[BEEF-vdW on rev-vdW-DF2 geometries] clean tetragonal W2N(001) with the β-Mo2N structure, ordered monolayer of the amine C8H19N (R-NH2 → RNH2*, R = octyl), coverage 3.64 molecules nm⁻², 2 per surface cell (remark: not checked against measurements): WF of the uncoated surface = 4.18 eV
[RPBE] In dangling bond with two P and one O back bonds near the interface between Al2O3 and In-terminated InP(001), 0.4 Å into the InP from interface 2, the lower cation-terminated (001) face of InP against Al2O3, total charge 0, reaction: In-H + H′2 → In-H′ + HH′ (remark: one path at one site in one model; the products have a lower arrangement; not checked against measurements): reverse reaction barrier = 0.37 eV, reaction energy = 0.27 eV
[r2SCAN+rVV10//rev-vdW-DF2] decomposition of CH3CN* into CH2CN* and H* over Ni/Si-terminated NiSi(010) (lattice constants ordered b < a < c) (remark: not checked against measurements): reaction energy with each species adsorbed separately = 0.03 eV
[PBEsol on HSE06 geometries] 2H-AlN, defect pair of C on the N site and Ti on the Al site, charge -1, spin 1/2, about Cs symmetry, nucleus: Ti with 1 C at 1.93 Å and 3 N at 2.02 to 2.10 Å, part of the defect and with the most spin (remark: not checked against measurements; the sign means little, as η is near 1): ⁴⁷Ti quadrupolar coupling constant = -28.2 MHz
[r²SCAN] Ni interstitial in a-GeS2, q = -1, EF = Eg/2 above the VBM, average of the lowest-energy sites of all cells (remark: not checked against measurements; a learned potential made the glass; the guest binds to a flaw of the glass in some cells; the glass settled further in some cells): E_sol (ref. bulk Ni) = 0.07 eV, dissolution energy with respect to a free Ni atom = -4.52 eV
[r²SCAN] amorphous In-Ga-Zn oxide (In:Ga:Zn = 5:1:6), Zn atom (bonded to 4 O; to 5 O without the defect; 2.26 Å from the defect) at interstitial H (charge -1; as a hydroxyl; nearest metals Zn at 2.3 Å, In at 2.5 Å, Ga at 2.8 Å, In at 3.0 Å and Zn at 3.2 Å) (remark: not checked against measurements; a learned potential made the glass; it may ionize in a larger cell; metals trap two of the electrons, and in HSE06 such forms are almost never as stable as charge +1; includes a lasting rearrangement of the glass; without the cell's charged background, about 0.2 eV higher per unit of positive charge; with the core hole its sign may differ): initial-state Zn 1s core-level binding energy shift relative to the Zn average in the defect-free film = -0.19 eV, initial-state contribution to the Zn 1s binding energy shift, referenced to the same atom with no defect present = -0.41 eV
[HSE06 on r2SCAN geometries] amorphous In-Ga-Zn oxide (In:Ga:Zn = 1:2:1), Ga atom (bonded to 4 O; 3.17 Å from the defect) at an O vacancy holding one H (charge -1; as H on metal; the missing O was bonded to 1 In, 1 Ga and 1 Zn; nearest metals Ga at 1.8 Å, Zn at 2.1 Å, In at 2.6 Å, Zn at 3.0 Å and Ga at 3.2 Å) (remark: such values missed their lab check; a learned potential made the glass; it may ionize in a larger cell; metals trap two of the electrons, and in HSE06 such forms are almost never as stable as charge +1): ⁷¹Ga quadrupolar coupling constant C_Q = -13.1 MHz
[r2SCAN+rVV10] a free-standing (001) film of 6 cation layers cut from monoclinic (P21/c) Hf0.5Zr0.5O2, Hf and Zr in alternate planes, 2×1 cell, bare, doped with 2 N for O and 1 O vacancy per 53 Å² cell, dopants in the second cation layer at the face with the lower vacuum level before doping (remark: not checked against measurements): mean change of the bond vectors well away from the dopants = 0.06 angstrom
[r2SCAN ΔSCF on r2SCAN+rVV10 geometries] bare Ti(0001) slab, surface Ti atom (bonded to H and 9 Ti, and to N, C and Si of the adsorbate; 0.3 Å above the adsorbate-free surface's top heavy atom) beside reacted SiMe2(NMe2)2 (split into C4H10NSi (on Ti), 2 × H (on Ti) and C2H6N (on Ti)), adsorption density 0.84 nm⁻² (remark: its lab check passed, but had no case like this; other products may be lower): BE(Ti 2p3/2) relative to the Fermi edge with single-line experimental calibration = 453.99 eV, Ti 2p3/2 core-level shift with respect to the substrate line = 0.26 eV, initial-state component of the Ti 2p3/2 binding energy shift with respect to the substrate line = 0.39 eV, Ti 2p3/2 XPS shift due to final-state effects, measured from the substrate's own peak = -0.13 eV
[r2SCAN molecular dynamics] HfO2(-111) (monoclinic), bare then modified, O ⟶ 2 F at 3.1 nm⁻², recoil ejection of HfF from the surface, outward-normal kick to the whole HfF group incl. shared ligands, 4 Hf-O, 2 Hf-F and 1 F-Hf bonds to the surface, Hf 1.78 Å below the highest atom, 1.31 nm² cell, 0 K, one trajectory, 16.55 eV recoil, departing fragment = kicked atoms plus ligands that stayed on them, minus any that broke away (remark: may be off, as the trajectory didn't conserve energy well): normal-component kinetic energy of the leaving fragment at 14.38 fs = 14.22 eV, normal-component kinetic energy of the leaving fragment at 26.82 fs = 11.17 eV, normal-component kinetic energy of the leaving fragment at 43.66 fs = 7.96 eV, normal-component kinetic energy of the leaving fragment at 63.08 fs = 5.28 eV, normal-component kinetic energy of the leaving fragment at 88.12 fs = 3.92 eV, normal-component kinetic energy of the leaving fragment at 116.91 fs = 2.40 eV
[r²SCAN] Mo-site Mn at the symmetric tilt grain boundary with (114) boundary plane and [1-10] tilt axis in C11b MoSi2, Mo substitutional site, 2.1 Å off the boundary plane, 1 solute/0.81 nm² (remark: not checked against measurements): impurity segregation energy with respect to a substitutional lattice site in bulk MoSi2 (negative if bound) = -0.56 eV
[G0W0@ωB97X-D3(BJ)//ωB97X-D3(BJ)] gaseous AlH2(NEtMe2), name: (ethyldimethylamine)dihydridoaluminium (remark: not checked against measurements): BE of occupied level 7 (levels counted from the highest, degeneracies grouped) = 13.2 eV, BE of occupied level 8 (levels counted from the highest, degeneracies grouped) = 13.2 eV, BE of occupied level 9 (levels counted from the highest, degeneracies grouped) = 13.3 eV, BE of occupied level 10 (levels counted from the highest, degeneracies grouped) = 13.7 eV, BE of occupied level 11 (levels counted from the highest, degeneracies grouped) = 14.1 eV, BE of occupied level 12 (levels counted from the highest, degeneracies grouped) = 14.7 eV
[PBEsol ΔSCF on r2SCAN geometries] 4H-SiC, Pt in an interstitial position, 4H polytype, charge 0, atom: C with 3 Si at 1.78 to 1.90 Å and 1 Pt at 2.00 Å, 2.0 Å from the defect (remark: such values missed their lab check): C 1s core-level shift relative to the same site in the perfect crystal = -0.62 eV, C 1s binding energy minus its site-averaged value in the defect-free lattice = -0.65 eV
[r2SCAN with half a core hole] amorphous gallium-zinc oxide (5:1 Ga:Zn), O atom (neighbours Ga at 1.87 Å (which has 4 O), Ga at 1.88 Å (5 O), Ga at 1.89 Å (4 O); 2.45 Å from the defect) at an O vacancy (charge 0; the missing O was bonded to 2 Ga and 1 Zn; nearest metals Ga at 1.3 Å, Zn at 1.8 Å, Ga at 2.4 Å, Ga at 2.9 Å and Zn at 3.5 Å), 1 eV line broadening, absolute energy scale set by the measured peak of ZnO (remark: such values missed their lab check; a learned potential made the glass): O K-edge onset energy (σ = 0.25 Mb) = 533.09 eV, center of mass of the O K-edge XAS spectrum between 528 and 548 eV = 539.27 eV, X-ray absorption peak energy Ep (O K edge, 1st of 2 peaks) = 535.7 eV, energy of the 2nd of 2 peaks in the O K-edge XANES = 539.4 eV
[LAK with a full core hole on r2SCAN geometries] amorphous In-Ga oxide (In:Ga = 3:1), O atom (of a hydroxyl; neighbours Ga at 2.05 Å (which has 6 O), In at 2.15 Å (6 O); H at 0.973 Å; 0.97 Å from the defect) at interstitial H (charge +1; as a hydroxyl; nearest metals Ga at 2.2 Å, In at 2.6 Å, In at 3.0 Å, Ga at 3.1 Å and In at 3.2 Å), 1 eV broadening, energy scale calibrated to ZnO's measured peak (remark: such values missed their lab check; a learned potential made the glass): O K-edge onset energy (σ = 0.25 Mb) = 533.05 eV, center of mass of the O K-edge XAS spectrum between 528 and 548 eV = 539.38 eV, X-ray absorption peak energy Ep (O K edge, 1st of 4 peaks) = 535.8 eV, energy of the 2nd of 4 peaks in the O K-edge XANES = 541.7 eV, photon energy at the 3rd of 4 O K-edge absorption maxima = 544.0 eV, oxygen K-edge absorption peak energy (4th of 4 peaks) = 546.9 eV
[HSE06-D3//r2SCAN+rVV10] trisilylamine adsorbed on bare wurtzite ZnO(10-10), coverage 0.75 per nm², reacted: split into Si3NH7 (on O) and 2 × H (on Zn), 2 Si-H bonds opened (remark: not checked against measurements; other products may be lower): ΔE_ads, reactive, from the gas phase (exothermic < 0) = -3.65 eV